Compound; Symmetry; Method; Result
hexagonal BN (0001)/hexagonal Al5C3N (0001) interface; -; r2SCAN+rVV10 with HSE06 band edges; "valence-band edge of BN above that of Al5C3N -2.15 eV; conduction-band edge of BN above that of Al5C3N 1.07 eV"
tetragonal HfPaN2 (110); P4/mmm; r²SCAN; work function φ 2.12 eV